Q: What does SCAN+rVV10 give for ZrIr₃Ge₄ [Pm]?
A: The DOS near E_F (about ±0.4 eV) is 0.446 states/eV per atom.